Computed values

formula & system & theory & remark & result \\
\hline
a free-standing (011) film of 6 cation layers cut from polar orthorhombic (Pca21) ZrO2 & polar axis c, with 3 H2O taken up on each face and 1 × (H⁺ taken off on the positive face and H⁺ added on the negative face) per 38 Å² cell & r²SCAN+rVV10 & not checked against measurements & (d_1,2 − d_bulk)/d_bulk for cation planes numbered from the +P face -8.6 %; (d_2,3 − d_bulk)/d_bulk for cation planes numbered from the +P face 2.1 %; (d_3,4 − d_bulk)/d_bulk for cation planes numbered from the +P face -1.6 %; (d_4,5 − d_bulk)/d_bulk for cation planes numbered from the +P face 1.8 % \\
a free-standing (211) film of 5 cation layers cut from antipolar orthorhombic (Pbca) Hf0.5Zr0.5O2 & indexed on a 10.0 × 5.2 × 5.1 Å cell, Hf and Zr in alternate planes, in-plane lattice relaxed, with areas as cut, bare & r²SCAN+rVV10 & this method missed its lab check & interlayer relaxation between cation layers 1 and 2 relative to the bulk (numbered from the surface with the higher vacuum level) 1.5 %; interlayer relaxation between cation layers 2 and 3 relative to the bulk (numbered from the surface with the higher vacuum level) 1.2 %; interlayer relaxation between cation layers 3 and 4 relative to the bulk (numbered from the surface with the higher vacuum level) 1.2 %; interlayer relaxation between cation layers 4 and 5 relative to the bulk (numbered from the surface with the higher vacuum level) 1.5 % \\
a free-standing (011) film of 8 cation layers cut from monoclinic (P21/c) HfO2 & with 1 × (3 O replaced by 2 N) on each face per 37 Å² cell & r²SCAN+rVV10 & not checked against measurements & relative change in interlayer spacing from the bulk value for cation layers 1 and 2 (layer 1 at the surface, mean of the two faces) -10.1 %; relative change in interlayer spacing from the bulk value for cation layers 2 and 3 (layer 1 at the surface, mean of the two faces) -0.7 %; relative change in interlayer spacing from the bulk value for cation layers 3 and 4 (layer 1 at the surface, mean of the two faces) 0.0 % \\